| Compound | Symmetry | System | Theory | Result |
|---|---|---|---|---|
| cubic Cr3Ge | Pm-3n, cubic | point defect Ni_Ge, substitution level 1/8 | r2SCAN | N(E) within ~0.4 eV of E_F 0.729 states/eV per atom |
| tetragonal GaIn2Zr | P4/mmm, tetragonal | point defect Ta_Zr, substitution level 1/8 | PBEsol | N(E) within ~0.4 eV of E_F 0.428 states/eV per atom |
| MoCo2 | P63/mmc | - | EAM (force field) | single-crystal elastic constant C44 44.59 GPa; Voigt-Reuss-Hill Poisson ratio ν_VRH 0.347; speed of sound (longitudinal, polycrystalline) 5.282 km s⁻¹; transverse elastic wave velocity in the polycrystal 2.558 km s⁻¹; Debye characteristic temperature from elastic data 363.9 K |
| orthorhombic Mo4W3Ta | Pmmm, orthorhombic | neutral point defect V_Ta, 32-atom supercell | HISS | N(E) within ~0.4 eV of E_F 0.401 states/eV per atom |